- ordered Pb$_{2}$NBr$_{0.5}$I$_{0.5}$ (R$\bar{3}$m, #166): MACE-MPA-0 (machine-learned potential) lowest zone-center optical phonon frequency (negative if imaginary) 15.03 cm-1
- Ag$_{3}$Cl$_{5}$ (C2/m, #12): PET-OMat-S (machine-learned potential) (remark: doubtful: it relaxed to a cell whose proportions differ from the given one's by over 8%) lowest zone-center optical phonon frequency (negative if imaginary) 35.00 cm-1
- ordered GaSe$_{0.5}$S$_{0.5}$ (R3m, #160), biaxially strained by +1% in the (0001) plane: rev-vdW-DF2 lowest zone-center optical phonon frequency (negative if imaginary) 61.15 cm-1
- Mg$_{3}$Se$_{3}$Te$_{4}$Zn$_{4}$ (R3m, #160): PET-MAD-S 1.6 (machine-learned potential) lowest zone-center optical phonon frequency (negative if imaginary) 21.76 cm-1
- BaPbTi2O6 (Pmm2): MACE-MPA-0+D3(BJ) (machine-learned potential) lowest zone-center optical phonon frequency (negative if imaginary) -54.47 cm-1
- FeMn$_{2}$Nb (P4/mmm, #123): r2SCAN meta-GGA (remark: doubtful: it relaxed to a cell whose proportions differ from the given one's by over 8%) lowest zone-center optical phonon frequency (negative if imaginary) 150.1 cm-1
- CoCuNiW (Pmmm, #47): HSE06 hybrid DFT lowest zone-center optical phonon frequency (negative if imaginary) 81.48 cm-1
- CuSnF6 (I4/m): SevenNet-l3i5 (machine-learned potential) lowest zone-center optical phonon frequency (negative if imaginary) -42.52 cm-1